Q: What does r2SCAN+rVV10 give for OH adsorbed on amorphous SiO2 with 4.1 F per nm² (coverage 0.69 per nm², intact) (remark: one small patch, and a learned potential made the glass; the surface is metastable, as it has a lower form)?
A: The adsorbate charge state from Bader charge analysis (net charge, electron gain negative) is -0.28 e, the ΔE_vac on adsorption is 0.08 eV and the adsorbate spin magnetic moment from Hirshfeld partitioning (absolute value) is 0.61 Bohr magnetons.